First-principles data

rSCAN gives Ag2Pd5Te [I4mm] (under uniaxial strain of +2.4% in the [001] direction) a density of electronic states g(E) within roughly 0.2 eV on either side of the Fermi level of 0.430 states/eV per atom.